Computed values

MnP-type ZrTe in Pnma, orthorhombic (relaxed using the r2SCAN functional, b the shortest axis and a the longest) was studied in PBEsol + Boltzmann transport with a constant relaxation time (remark: the same calculation in r2SCAN missed its lab check on Hall coefficients for a constant mean free path), where its ordinary low-field Hall coefficient RH for B ∥ a at 295 K (negative for electrons) equals -17.0 ×10⁻¹⁰ m³/C, its weak-field ordinary Hall coefficient at 295 K with the magnetic field along the b axis equals 10.6 ×10⁻¹⁰ m³/C, its low-field ordinary Hall coefficient RH at 295 K for B ∥ c equals -14.8 ×10⁻¹⁰ m³/C and its directionally averaged low-field Hall coefficient R0 at T = 295 K equals -7.09 ×10⁻¹⁰ m³/C.
LuNiAl in P-62m, hexagonal (structure optimized with r2SCAN) was studied in HSE06 + Boltzmann transport with a constant relaxation time (remark: the same calculation in r2SCAN missed its lab check on Hall coefficients for a constant mean free path; a component's sign depends on the scattering that is assumed; so anisotropic that a polycrystal's value can lie far from the mean), where its ordinary low-field Hall coefficient RH for B ∥ a at 295 K (negative for electrons) equals 2.08 ×10⁻¹⁰ m³/C, its low-field ordinary Hall coefficient RH at 295 K for B ∥ c equals 1.09 ×10⁻¹⁰ m³/C and its directionally averaged low-field Hall coefficient R0 at T = 295 K equals 1.75 ×10⁻¹⁰ m³/C.
Hf2Ag in I4/mmm, tetragonal (structure optimized with r2SCAN) was studied in LAK + Boltzmann transport with a constant mean free path (remark: the same calculation in r2SCAN missed its lab check), where its ordinary low-field Hall coefficient RH for B ∥ a at 295 K (negative for electrons) equals 5.87 ×10⁻¹⁰ m³/C, its low-field ordinary Hall coefficient RH at 295 K for B ∥ c equals 2.96 ×10⁻¹⁰ m³/C and its directionally averaged low-field Hall coefficient R0 at T = 295 K equals 4.90 ×10⁻¹⁰ m³/C.
La3GaBr3 in Pm-3m, cubic (structure optimized with r2SCAN) was studied in PBEsol + Boltzmann transport with a constant mean free path (remark: the same calculation in r2SCAN missed its lab check; without dispersion, so weakly bound layers or chains may lie too far apart), where its low-field Hall coefficient R0 at T = 295 K equals -6.96 ×10⁻¹⁰ m³/C.
NaGe6As6 in C2/m, monoclinic (relaxed using the r2SCAN functional, b the shortest axis and a the longest) was studied in LAK + Boltzmann transport with a constant relaxation time (remark: the same calculation in r2SCAN missed its lab check on Hall coefficients for a constant mean free path; a component's sign depends on the scattering that is assumed; so anisotropic that a polycrystal's value can lie far from the mean), where its directionally averaged low-field Hall coefficient R0 at T = 295 K equals -7.76 ×10⁻¹⁰ m³/C.
Within PBEsol + Boltzmann transport with a constant mean free path, La7Pt3 in P63mc, hexagonal (structure optimized with r2SCAN) (remark: the same calculation in r2SCAN missed its lab check; the mean Hall coefficient's sign depends on the scattering that is assumed) is found to have an ordinary low-field Hall coefficient RH for B ∥ a at 295 K (negative for electrons) of 3.93 ×10⁻¹⁰ m³/C, a low-field ordinary Hall coefficient RH at 295 K for B ∥ c of -12.6 ×10⁻¹⁰ m³/C and a directionally averaged low-field Hall coefficient R0 at T = 295 K of -1.57 ×10⁻¹⁰ m³/C.
Within PBEsol + Boltzmann transport with a constant mean free path, cubic ReO3 in Pm-3m (r2SCAN structure) (remark: the same calculation in r2SCAN missed its lab check) is found to have a low-field Hall coefficient R0 at T = 295 K of -2.46 ×10⁻¹⁰ m³/C.
YPt2In in P63/mmc, hexagonal (structure optimized with r2SCAN) was studied in PBEsol + Boltzmann transport with a constant mean free path (remark: the same calculation in r2SCAN missed its lab check; the mean Hall coefficient's sign depends on the scattering that is assumed), where its ordinary low-field Hall coefficient RH for B ∥ a at 295 K (negative for electrons) equals -2.20 ×10⁻¹⁰ m³/C, its low-field ordinary Hall coefficient RH at 295 K for B ∥ c equals -0.765 ×10⁻¹⁰ m³/C and its directionally averaged low-field Hall coefficient R0 at T = 295 K equals -1.72 ×10⁻¹⁰ m³/C.